DFT (r2SCAN) gives La6Ir2In [#12] a lanthanum 5d occupation number per atom of 2.2, a normalized first moment of the occupied La 5d projected density of states about EF of -1.74 eV, a lanthanum 4f occupation number per atom of 0.2, a normalized first moment of the occupied La 4f projected density of states about EF of -1.61 eV, an iridium 5d occupation number per atom of 7.9 and a normalized first moment of the occupied Ir 5d projected density of states about EF of -2.73 eV.

DFT (r2SCAN) gives AgPaSiO5 [#15] a silicon 3p occupation number per atom of 0.8, an occupied Si 3p band center relative to the valence band maximum of -4.43 eV, an oxygen 2p occupation number per atom of 4.8 and an occupied O 2p band center relative to the valence band maximum of -2.94 eV.

DFT (r2SCAN) predicts that CaZn12 [#139] has a zinc 3d occupation number per atom of 10 and a normalized first moment of the occupied Zn 3d projected density of states about EF of -7.75 eV.

DFT (r2SCAN) gives Zr5PdBi3 [#193] a zirconium 4d occupation number per atom of 3.2, a normalized first moment of the occupied Zr 4d projected density of states about EF of -1.94 eV, a palladium 4d occupation number per atom of 9.1, a normalized first moment of the occupied Pd 4d projected density of states about EF of -3.59 eV, a bismuth 6s occupation number per atom of 1.6 and a normalized first moment of the occupied Bi 6s projected density of states about EF of -11.79 eV.

r2SCAN+rVV10 gives Y4Te7 [#111] an yttrium 4d occupation number per atom of 2.0, a tellurium 5s occupation number per atom of 1.7, a normalized first moment of the occupied Te 5s projected density of states about EF of -11.83 eV, a tellurium 5p occupation number per atom of 4.5 and a normalized first moment of the occupied Te 5p projected density of states about EF of -3.48 eV.

r2SCAN+U gives MgNi2O4 [#57] a nickel 3d occupation number per atom of 8.1, a normalized first moment of the occupied Ni 3d projected density of states about EF of -3.77 eV, an oxygen 2p occupation number per atom of 5.1 and a normalized first moment of the occupied O 2p projected density of states about EF of -3.46 eV.

r2SCAN+rVV10 predicts that VSiTe3 [#2] has a vanadium 3d occupation number per atom of 3.8, a normalized first moment of the occupied V 3d projected density of states about EF of -1.24 eV, a silicon 3p occupation number per atom of 2.6, a tellurium 5s occupation number per atom of 1.8, a normalized first moment of the occupied Te 5s projected density of states about EF of -10.96 eV and a tellurium 5p occupation number per atom of 4.3.

DFT (r2SCAN) predicts that NiIr2 [Cm] has a nickel 3d occupation number per atom of 8.7, a normalized first moment of the occupied Ni 3d projected density of states about EF of -2.20 eV, an iridium 5d occupation number per atom of 7.9 and a normalized first moment of the occupied Ir 5d projected density of states about EF of -3.91 eV.